Q: What does harmonic transition-state theory on rev-vdW-DF2 give for the reaction HfCpCl3* + H* → HfCpCl2* + HCl* on Si-terminated HfSi(210) (axes b < c < a) (remark: this method missed its lab check on barriers; a reactant or product has no intact minimum)?
A: The log10 of the forward rate constant in s⁻¹ (200 °C, per site at unit coverages) is -6.9, the log10 of the forward rate constant in s⁻¹ (300 °C, per site at unit coverages) is -3.2 and the log10 of the forward rate constant in s⁻¹ (400 °C, per site at unit coverages) is -0.6.